Calculated properties

With harmonic transition-state theory on optB88-vdW//rev-vdW-DF2, we obtain for the reaction Ti(CH3)2Cp2* → Ti(cyclo[CCHCHCHCH])(CH3)2(Cp)* + H* on Si-terminated C49-TiSi2(021) (axes a < c < b) (remark: the same calculation in rev-vdW-DF2 missed its lab check on barriers; the barrier may be far too high, as the path may not begin at the reactant's lowest pose) a log10 of the forward rate constant in s⁻¹ (200 °C) of -0.8, a log10 of the forward rate constant in s⁻¹ (300 °C) of 1.7, a log10 of the forward rate constant in s⁻¹ (400 °C) of 3.5, a log10 of the backward rate constant in s⁻¹ (300 °C, per site at unit coverages) of -0.9 and a log10 of the reaction probability per collision from the gas (300 °C) of -5.5.

With harmonic transition-state theory on optB88-vdW//rev-vdW-DF2, we obtain for the dissociation of RuO(hfac)* into RuO* and hfac* on Ru(0001) (hfac: hexafluoroacetylacetonate) (remark: the same calculation in rev-vdW-DF2 missed its lab check on barriers) a log10 of the forward rate constant in s⁻¹ (200 °C) of 5.5, a log10 of the forward rate constant in s⁻¹ (300 °C) of 6.8, a log10 of the forward rate constant in s⁻¹ (400 °C) of 7.7 and a log10 of the backward rate constant in s⁻¹ (300 °C, per site at unit coverages) of 7.2.

With harmonic transition-state theory on RPBE//rev-vdW-DF2, we obtain for *Ir(CH2CHCH2)3 + *H → *Ir(CH2CHCH2)2 + *CH3CHCH2 on Ir(111) (remark: only an estimate, as no saddle converged) a log10 of the forward rate constant in s⁻¹ (200 °C, per site at unit coverages) of 4.5, a log10 of the forward rate constant in s⁻¹ (300 °C, per site at unit coverages) of 6.0, a log10 of the forward rate constant in s⁻¹ (400 °C, per site at unit coverages) of 7.0 and a log10 of the backward rate constant in s⁻¹ (300 °C, per site at unit coverages) of -10.4.

With harmonic transition-state theory on rev-vdW-DF2, we obtain for the surface reaction CH3CHO_ads → CH3CO_ads + H_ads on single-crystal Mo(110) (remark: this method missed its lab check on barriers) a log10 of the forward rate constant in s⁻¹ (200 °C) of 11.2, a log10 of the forward rate constant in s⁻¹ (300 °C) of 11.6, a log10 of the forward rate constant in s⁻¹ (400 °C) of 11.9, a log10 of the backward rate constant in s⁻¹ (300 °C, per site at unit coverages) of 5.5 and a log10 of the reaction probability per collision from the gas (300 °C) of 0.0.

Calculations on CF3CO(ads) → CF3(ads) + CO(ads) on N-covered Rh(111), initial N coverage 4.0 atoms nm⁻² (periodic surface cell of 1.01 square nanometres) with harmonic transition-state theory on RPBE//rev-vdW-DF2 yield a log10 of the forward rate constant in s⁻¹ (200 °C) of -1.7, a log10 of the forward rate constant in s⁻¹ (300 °C) of 1.0, a log10 of the forward rate constant in s⁻¹ (400 °C) of 2.9 and a log10 of the backward rate constant in s⁻¹ (300 °C, per site at unit coverages) of -8.4.

With harmonic transition-state theory on rev-vdW-DF2, we obtain for the SiHCH3* ⟶ CH3* + SiH* dissociation on the mixed Ru/Si-terminated (110) facet of RuSi (CsCl type) (remark: this method missed its lab check on barriers) a log10 of the forward rate constant in s⁻¹ (200 °C) of 0.6, a log10 of the forward rate constant in s⁻¹ (300 °C) of 2.7, a log10 of the forward rate constant in s⁻¹ (400 °C) of 4.2 and a log10 of the backward rate constant in s⁻¹ (300 °C, per site at unit coverages) of 9.6.

With harmonic transition-state theory on rev-vdW-DF2, we obtain for the reaction cyclo[CH2CHCHCHCHCH]* → C6H6* + H* on N/Ti-terminated TiN(100) (remark: this method missed its lab check on barriers) a log10 of the forward rate constant in s⁻¹ (200 °C) of 7.1, a log10 of the forward rate constant in s⁻¹ (300 °C) of 8.3, a log10 of the forward rate constant in s⁻¹ (400 °C) of 9.1 and a log10 of the backward rate constant in s⁻¹ (300 °C, per site at unit coverages) of 8.1.

Calculations on loss of one I atom from adsorbed SiFI2 to the surface, forming SiFI* and I*, on Si-terminated CoSi2(111) with harmonic transition-state theory on RPBE//rev-vdW-DF2 yield a log10 of the forward rate constant in s⁻¹ (200 °C) of 11.7, a log10 of the forward rate constant in s⁻¹ (300 °C) of 11.8, a log10 of the forward rate constant in s⁻¹ (400 °C) of 11.9 and a log10 of the backward rate constant in s⁻¹ (300 °C, per site at unit coverages) of 8.7.